{"compound": "CO2 adsorbed on Ni-terminated δ-Ni2Si(100) (axes b < a < c) precovered with 5.7 CO per nm²", "system": "1.05 nm² cell", "method": "RPBE//rev-vdW-DF2", "remark": "the same calculation in rev-vdW-DF2 missed its lab check on clean surfaces", "adsorption energy (negative values indicate binding) [eV]": 0.16}
{"compound": "the reaction Pt(CH2CHCH2)2* → Pt(CH2CHCH2)* + CH2CHCH2* on Si-terminated PtSi(011) (axes b < a < c) precovered with 3.8 CH3 per nm²", "system": "1.58 nm² cell", "method": "RPBE//rev-vdW-DF2", "remark": "the layer rearranges into a higher form than its reference, and a lower one may exist; only an estimate, as no saddle converged", "activation barrier relative to the adsorbed reactant [eV]": 0.32, "apparent activation energy relative to the gas-phase reactant [eV]": 0.03, "TS energy shift, covered minus clean surface, gas-referenced [eV]": 2.04}
{"compound": "a free-standing (0001) film of 7 cation layers cut from wurtzite (P63mc) AlN", "system": "2×2 cell, with 3 × (OH⁻ added on the positive face and H⁺ added on the negative face), doped with 1 Lu for Al per 33 Å² cell, dopants in the outermost cation layer at the polarization's negative face", "method": "r2SCAN on r2SCAN+rVV10 geometries", "remark": "not checked against measurements; sensitive to the arrangement of H", "change in vacuum-level offset upon doping (positive-polarization face minus negative-polarization face) [eV]": -0.32}
{"compound": "zinc-blende BN", "system": "lanthanum-on-boron substitution, charge +2", "method": "hybrid DFT (HSE06)", "remark": "from a small supercell, whose images affect the defect strongly", "d(La–N) to the closest N atom [Å]": 1.87, "k_stretch(La–N) for the nearest N [eV/Å²]": 28.1, "interatomic distance r between La and its 2nd–4th closest N atoms [Å]": 2.03, "La–N stretching force constant for the 2nd to 4th nearest N atoms [eV/Å²]": 21.1}